Simulation summary

crystal & symmetry & system & method & median phonon MFP for thermal transport [nm] & thermal-conductivity-weighted median phonon group velocity [km/s] & median phonon lifetime (heat-carrying modes) [ps] \\
\hline
monoclinic BaZnSe$_{2}$O$_{6}$ & P2$_{1}$/c & at 300 K & r²SCAN & 6.0 & 1.5 & 3.5 \\
VCoAs & Pnma & at 600 K & r²SCAN & 17 & 3.2 & 4.9 \\
orthorhombic yttrium selenide (Y$_{2}$Se$_{3}$) & Fddd & at 300 K & r²SCAN+rVV10 & 56 & 2.1 & 23 \\
Mg2Ga2S5 & P-3m1 & at 600 K & r²SCAN+rVV10 & 18 & 2.8 & 6.8 \\
LiLuF4 & I41/a & at 600 K & r²SCAN & 17 & 2.3 & 6.9 \\
triclinic indium gallium oxide (InGa$_{3}$O$_{6}$) & P$\bar{1}$ & at 300 K & r²SCAN & 88 & 3.2 & 22 \\
cubic RhSbS & P2$_{1}$3 & at 300 K & r²SCAN & 120 & 2.9 & 39 \\
orthorhombic copper zinc palladium oxide (CuZnPdO$_{4}$) & Imma & at 600 K & r²SCAN & 67 & 3.0 & 18 \\
hexagonal zinc manganese oxide (Zn$_{2}$Mn$_{3}$O$_{8}$) & P6$_{3}$mc & at 300 K & r²SCAN+U & 69 & 3.6 & 16 \\
triclinic gadolinium niobium oxide (Gd$_{3}$NbO$_{7}$) & P$\bar{1}$ & at 300 K & r²SCAN & 24 & 2.8 & 7.4 \\
monoclinic ScYO$_{2}$Se & P2$_{1}$/m & at 600 K & r²SCAN & 12 & 2.9 & 3.9 \\
ScInS3 & P21/m & at 300 K & r²SCAN+rVV10 & 17 & 2.0 & 7.7 \\